According to HSE, Al$_2$N$_6$ScY$_3$ (space group C2) (remark: doubtful: it includes the strain energy of another functional's geometry) has an energy of mixing from Sc2AlN3 and Y2AlN3 in the Immm structure of 21.86 meV/atom.

At the GGA-PBE level, AlN$_3$ScY (space group C2/c) (remark: doubtful: the cell and its end members may not have kept one structure) shows an energy of mixing from Sc2AlN3 and Y2AlN3 in the Immm structure of 33.13 meV/atom.